Computed values

Formula & Symmetry & Theory & Theoretical Eg [eV] \\
\hline
Ba3LaSb3 & R3c & HSE06 hybrid DFT & 1.1 \\